First-principles data

compound & case & functional & remark & result \\
\hline
gaseous GeH3(OtBu) & name: (tert-butoxy)germane & ωB97M-V//ωB97X-D3(BJ) & - & O 2p component of the MO emptied upon vertical ionization 64 %; C 2p component of the MO emptied upon vertical ionization 19 %; H 1s component of the MO emptied upon vertical ionization 13 %; r_rms of the orbital vacated on vertical ionisation 1.7 Å \\
gaseous Zn(OMe)2 & name: dimethoxozinc & ωB97M-V//ωB97X-D3(BJ) & - & O 2p component of the MO emptied upon vertical ionization 78 %; H 1s component of the MO emptied upon vertical ionization 13 %; C 2p component of the MO emptied upon vertical ionization 4 %; r_rms of the orbital vacated on vertical ionisation 1.5 Å \\
gaseous HCHO & name: formaldehyde & ωB97M-V//ωB97X-D3(BJ) & - & O 2p component of the MO emptied upon vertical ionization 74 %; H 1s component of the MO emptied upon vertical ionization 22 %; r_rms of the orbital vacated on vertical ionisation 1.2 Å \\
gaseous GeH3(OH) & name: hydroxygermane & ωB97M-V//ωB97X-D3(BJ) & - & O 2p component of the MO emptied upon vertical ionization 65 %; H 1s component of the MO emptied upon vertical ionization 28 %; Ge 4p component of the MO emptied upon vertical ionization 6 %; r_rms of the orbital vacated on vertical ionisation 1.6 Å \\
gaseous SeOF4 & name: tetrafluorooxoselenium & ωB97M-V//ωB97X-D3(BJ) & - & O 2p component of the MO emptied upon vertical ionization 84 %; F 2p component of the MO emptied upon vertical ionization 13 %; r_rms of the orbital vacated on vertical ionisation 1.2 Å \\
gaseous Sn(OH)2 & name: dihydroxotin & ωB97M-V//ωB97X-D3(BJ) & - & O 2p component of the MO emptied upon vertical ionization 41 %; Sn 5s component of the MO emptied upon vertical ionization 34 %; Sn 5p component of the MO emptied upon vertical ionization 21 %; r_rms of the orbital vacated on vertical ionisation 1.8 Å \\
gaseous Cu(OAc)2 & name: bis(acetato)copper & ωB97M-V//ωB97X-D3(BJ) & spin-contaminated & O 2p component of the MO emptied upon vertical ionization 61 %; Cu 3d component of the MO emptied upon vertical ionization 35 %; r_rms of the orbital vacated on vertical ionisation 1.6 Å \\
gaseous O2 & name: oxygen & ωB97M-V//ωB97X-D3(BJ) & - & O 2p component of the MO emptied upon vertical ionization 100 %; r_rms of the orbital vacated on vertical ionisation 1.0 Å \\
gaseous ZrOF2 & name: difluorooxozirconium & ωB97M-V//ωB97X-D3(BJ) & - & O 2p component of the MO emptied upon vertical ionization 80 %; Zr 4d component of the MO emptied upon vertical ionization 10 %; F 2p component of the MO emptied upon vertical ionization 8 %; r_rms of the orbital vacated on vertical ionisation 1.2 Å \\
gaseous SO2F2 & name: sulfuryl fluoride & ωB97M-V//ωB97X-D3(BJ) & - & O 2p component of the MO emptied upon vertical ionization 91 %; F 2p component of the MO emptied upon vertical ionization 7 %; r_rms of the orbital vacated on vertical ionisation 1.5 Å \\
gaseous ZnEt(OSiMe3) & name: ethyl(trimethylsiloxo)zinc & ωB97M-V//ωB97X-D3(BJ) & - & O 2p component of the MO emptied upon vertical ionization 43 %; C 2p component of the MO emptied upon vertical ionization 42 %; r_rms of the orbital vacated on vertical ionisation 1.9 Å \\
gaseous SiH3(OH) & name: silanol & ωB97M-V//ωB97X-D3(BJ) & - & O 2p component of the MO emptied upon vertical ionization 48 %; H 1s component of the MO emptied upon vertical ionization 40 %; Si 3p component of the MO emptied upon vertical ionization 9 %; r_rms of the orbital vacated on vertical ionisation 1.6 Å \\
gaseous Me2O & name: dimethyl ether & ωB97M-V//ωB97X-D3(BJ) & - & O 2p component of the MO emptied upon vertical ionization 70 %; H 1s component of the MO emptied upon vertical ionization 22 %; C 2p component of the MO emptied upon vertical ionization 7 %; r_rms of the orbital vacated on vertical ionisation 1.4 Å \\
gaseous GeH3(OiPr) & name: isopropoxygermane & ωB97M-V//ωB97X-D3(BJ) & - & O 2p component of the MO emptied upon vertical ionization 66 %; H 1s component of the MO emptied upon vertical ionization 17 %; C 2p component of the MO emptied upon vertical ionization 14 %; r_rms of the orbital vacated on vertical ionisation 1.6 Å \\
gaseous FeOCl2 & name: dichlorooxoiron & ωB97M-V//ωB97X-D3(BJ) & spin-contaminated & O 2p component of the MO emptied upon vertical ionization 77 %; Fe 3d component of the MO emptied upon vertical ionization 11 %; Cl 3p component of the MO emptied upon vertical ionization 11 %; r_rms of the orbital vacated on vertical ionisation 1.3 Å \\
gaseous Sn(O2CH)2 & name: bis(formato)tin & ωB97M-V//ωB97X-D3(BJ) & - & O 2p component of the MO emptied upon vertical ionization 34 %; Sn 5s component of the MO emptied upon vertical ionization 32 %; Sn 5p component of the MO emptied upon vertical ionization 25 %; H 1s component of the MO emptied upon vertical ionization 4 %; r_rms of the orbital vacated on vertical ionisation 2.1 Å \\
gaseous Hf(OEt)4 & name: tetraethoxohafnium & ωB97M-V//ωB97X-D3(BJ) & - & O 2p component of the MO emptied upon vertical ionization 76 %; H 1s component of the MO emptied upon vertical ionization 15 %; C 2p component of the MO emptied upon vertical ionization 8 %; r_rms of the orbital vacated on vertical ionisation 2.5 Å \\
gaseous InO2 & name: indium dioxide & ωB97M-V//ωB97X-D3(BJ) & - & O 2p component of the MO emptied upon vertical ionization 90 %; In 5p component of the MO emptied upon vertical ionization 7 %; r_rms of the orbital vacated on vertical ionisation 1.4 Å \\
gaseous SnH(OH)3 & name: hydridotrihydroxotin & ωB97M-V//ωB97X-D3(BJ) & - & O 2p component of the MO emptied upon vertical ionization 82 %; H 1s component of the MO emptied upon vertical ionization 15 %; r_rms of the orbital vacated on vertical ionisation 2.0 Å \\
gaseous WO2(OH)(OtBu) & name: (tert-butoxo)(hydroxo)dioxotungsten & ωB97M-V//ωB97X-D3(BJ) & - & O 2p component of the MO emptied upon vertical ionization 97 %; r_rms of the orbital vacated on vertical ionisation 1.7 Å \\
gaseous HCOOMe & name: methyl formate & ωB97M-V//ωB97X-D3(BJ) & - & O 2p component of the MO emptied upon vertical ionization 87 %; H 1s component of the MO emptied upon vertical ionization 9 %; r_rms of the orbital vacated on vertical ionisation 1.2 Å \\
gaseous PbO & name: lead monoxide & ωB97M-V//ωB97X-D3(BJ) & - & O 2p component of the MO emptied upon vertical ionization 82 %; Pb 6p component of the MO emptied upon vertical ionization 16 %; r_rms of the orbital vacated on vertical ionisation 1.2 Å \\